Computed values

compound & system & method & remark & coverage-induced shift of the transition-state energy from its clean-surface value, both relative to the gas phase [eV] \\
\hline
splitting of HCOOH* into HCO* and OH* on the (110) face of molybdenum with preadsorbed oxygen at 10.7 × 10¹⁴ cm⁻² & lateral cell area: 1.12 nm² & RPBE//rev-vdW-DF2 & the layer has a lower arrangement that the search missed; the barrier may be far too high, as the path may not begin at the reactant's lowest pose; counts from the reactant's rearranged layer; the top may be too high, as its layer is in a higher form than the reactant's & 1.00 \\